Computed values

Q: What does PBE give for In₄P₃As (Amm2)?
A: The volume per atom is 27.2 Å³/atom.

Q: What does PBE give for T′-praseodymium cuprate (10 GPa)?
A: The magnetic moment is 0.50 μ_B/atom.